r²SCAN run on Ca3CuAl3Ge2 (space group P-62m, No. 189) finished: density of states within about 0.2 eV of the Fermi level = 0.196 states/eV per atom
PBEsol run on CrIr3 (space group Pm-3m, No. 221), -1.5% (110) biaxial strain finished: density of states within about 0.2 eV of the Fermi level = 0.699 states/eV per atom, mean Fermi velocity = 5.692 10⁵ m/s, spin polarisation near the Fermi level = 39.15 %, largest spin moment on one atom = 1.559 μB, energy relative to the unstrained cell = 15.67 meV/atom, mean in-plane stress, positive in tension = -12.71 GPa
v2-sregTM run on SnGe4C (space group I-4m2, No. 119), under biaxial strain of +1.5% in the (001) plane, other dimensions fixed (remark: doubtful: the average over energy may be far from the value at the Fermi level itself, and can even change the other way) finished: density of states within about 0.2 eV of the Fermi level = 0.191 states/eV per atom
r²SCAN run on LaZn3Ge (space group Cm, No. 8), at the lattice parameters of LaAu3Ge finished: density of states within about 0.2 eV of the Fermi level = 0.506 states/eV per atom
LDA run on TiTa5C3 (space group R3) finished: density of states within about 0.2 eV of the Fermi level = 0.543 states/eV per atom
PBEsol run on Ni6BSn2 (space group Fm-3m, No. 225) finished: density of states within about 0.2 eV of the Fermi level = 0.661 states/eV per atom, shear modulus (Hill average) = 50.88 GPa, Young's modulus (Hill average) = 140.1 GPa, elastic constant C11 = 259.4 GPa, elastic constant C12 = 153.8 GPa, elastic constant C44 = 49.63 GPa
r²SCAN run on BaAgIn2Ge (space group Imm2, No. 44), at the lattice parameters of BaMgIn2Ge finished: density of states within about 0.2 eV of the Fermi level = 0.299 states/eV per atom, Drude plasma energy (mean over directions) = 3.735 eV, resistivity times mean free path, ρλ (mean over directions) = 26.19 10⁻¹⁶ Ω m²
BEEF-vdW run on HfZrMoIr (space group F-43m, No. 216) finished: density of states within about 0.2 eV of the Fermi level = 0.888 states/eV per atom, mean Fermi velocity = 3.759 10⁵ m/s, shear modulus (Hill average) = 82.93 GPa, Young's modulus (Hill average) = 216.0 GPa, elastic constant C11 = 320.9 GPa, elastic constant C12 = 112.8 GPa
r²SCAN+D4 run on CaAl2La (space group Fm-3m, No. 225) finished: density of states within about 0.2 eV of the Fermi level = 0.647 states/eV per atom, mean Fermi velocity = 5.112 10⁵ m/s
SCAN run on ScZrW4 (space group F-43m, No. 216) finished: density of states within about 0.2 eV of the Fermi level = 0.660 states/eV per atom
PBEsol run on SrCu5 (space group F-43m) finished: density of states within about 0.2 eV of the Fermi level = 0.570 states/eV per atom, shear modulus (Hill average) = 18.24 GPa, Young's modulus (Hill average) = 51.39 GPa, elastic constant C11 = 124.1 GPa, elastic constant C12 = 78.86 GPa, elastic constant C44 = 15.79 GPa
HSE06 run on Ca2HfZrSbP3 (space group Pm), +0.5% biaxial strain in the (001) plane finished: density of states within about 0.2 eV of the Fermi level = 0.102 states/eV per atom, energy relative to the unstrained cell = 0.523 meV/atom, mean in-plane stress, positive in tension = 0.710 GPa
SCAN+rVV10 run on BaPtAu4 (space group Cmmm, No. 65), pressure: 4 GPa finished: density of states within about 0.2 eV of the Fermi level = 0.263 states/eV per atom
MS-PBEl run on Ti5Ir (space group Cmmm) finished: density of states within about 0.2 eV of the Fermi level = 1.281 states/eV per atom
r²SCAN run on PtAl3 (space group Cmcm, No. 63) finished: density of states within about 0.2 eV of the Fermi level = 0.256 states/eV per atom
WC run on LuSi (lutetium monosilicide) (space group Cmcm, No. 63) finished: density of states within about 0.2 eV of the Fermi level = 0.462 states/eV per atom